Simulation summary

Within G0W0@ωB97X-D3(BJ)//ωB97X-D3(BJ), gaseous CHFI (name: fluoroiodomethyl radical) (remark: not checked against measurements) is found to have a binding energy of occupied level 13 (counted from the highest, with levels of like energy grouped) of 23.4 eV, a binding energy of occupied level 14 (counted from the highest, with levels of like energy grouped) of 23.9 eV and a binding energy of occupied level 15 (counted from the highest, with levels of like energy grouped) of 38.7 eV.